Calculated properties

Q: What does rev-vdW-DF2 give for the reaction Zn(C2H5)2* → Zn(C2H5)* + C2H5* on Ir(111) precovered with 2.5 Me-amd per nm² (1.61 nm² cell, Me-amd: N,N'-dimethylacetamidinate) (remark: the saddle is mainly another motion than the bond's breaking)?
A: The Zn-C separation at the saddle point for the dissociating bond is 2.11 angstrom, the absolute value of the transition-state imaginary frequency, frozen slab is 27 cm⁻¹, the net adsorbate charge at the transition state from Bader analysis is 0.04 e and the change in forward activation energy on including zero-point energy is -0.01 eV.

Q: What does rev-vdW-DF2 give for the reaction Zn(C2H5)2Cl* → Zn(C2H5)Cl* + C2H5* on W(110) (remark: the path may not begin at the reactant's pose; a reactant or product has no intact minimum; further bonds break past the saddle)?
A: The Zn-C separation at the saddle point for the dissociating bond is 2.35 angstrom, the absolute value of the transition-state imaginary frequency, frozen slab is 23 cm⁻¹, the net adsorbate charge at the transition state from Bader analysis is -0.49 e and the change in forward activation energy on including zero-point energy is 0.00 eV.